compound & space group & system & method & result \\
\hline
orthorhombic TiAl & Pmma & - & optB88-vdW & density of states within about 0.4 eV of the Fermi level 0.966 states/eV per atom \\
In6N3PAs2 & P31m & at 8 GPa & BLYP & density of states within about 0.4 eV of the Fermi level 0.136 states/eV per atom \\
monoclinic Au$_{10}$InSn & C2/m & - & PBEsol & density of states within about 0.4 eV of the Fermi level 0.307 states/eV per atom \\
rhombohedral Ga$_{6}$AlP$_{3}$Bi$_{4}$ & R3m & - & r²SCAN & density of states within about 0.4 eV of the Fermi level 0.084 states/eV per atom \\
Y4Ir2AgAuC2 & I4/mmm & - & rMS-RPBEl & density of states within about 0.4 eV of the Fermi level 0.335 states/eV per atom \\
orthorhombic GdPd$_{2}$In & Immm & - & MVS & density of states within about 0.4 eV of the Fermi level 0.554 states/eV per atom; spin polarisation near the Fermi level 1.83 %; largest spin moment on one atom 6.851 μB \\
rhombohedral Pt$_{3}$Te$_{5}$Se & R3 & - & rVV10 & density of states within about 0.4 eV of the Fermi level 0.407 states/eV per atom; shear modulus (Hill average) 28.90 GPa; Young's modulus (Hill average) 73.55 GPa; highest zone-centre vibration of the computed cell 162.0 cm⁻¹; energy of mixing from PtSe2 and PtTe2 in the P-3m1 structure 8.235 meV/atom; Poisson's ratio (Hill average) 0.273 \\
TaNbN2 & P-62m & - & PBEsol & density of states within about 0.4 eV of the Fermi level 0.113 states/eV per atom; shear modulus (Hill average) 244.1 GPa; Young's modulus (Hill average) 594.6 GPa; elastic constant C11 641.8 GPa; elastic constant C12 216.8 GPa; elastic constant C13 153.5 GPa \\
monoclinic NbRu$_{2}$Pt & C2/m & - & AM05 & density of states within about 0.4 eV of the Fermi level 0.758 states/eV per atom \\
cubic Sc$_{3}$TaO & Pm-3m & - & WC & density of states within about 0.4 eV of the Fermi level 1.145 states/eV per atom \\
orthorhombic NiPb$_{4}$ & Fmmm & - & PBEsol & density of states within about 0.4 eV of the Fermi level 0.585 states/eV per atom; highest zone-centre vibration of the computed cell 139.5 cm⁻¹ \\
tetragonal YNi$_{2}$Si$_{2}$ & I4/mmm & - & r²SCAN & density of states within about 0.4 eV of the Fermi level 0.627 states/eV per atom; highest zone-centre vibration of the computed cell 392.3 cm⁻¹ \\
orthorhombic Hf$_{3}$Rh$_{6}$Zn$_{2}$Ga & Immm & - & HSEsol & density of states within about 0.4 eV of the Fermi level 0.322 states/eV per atom \\
La4GePTe2 & P2/m & - & optPBE-vdW & density of states within about 0.4 eV of the Fermi level 0.370 states/eV per atom \\
tetragonal ZrSe & P4/nmm & - & LDA & density of states within about 0.4 eV of the Fermi level 0.586 states/eV per atom \\
InAgCu2Sn8 & I4/mmm & - & HSE12s & density of states within about 0.4 eV of the Fermi level 0.367 states/eV per atom \\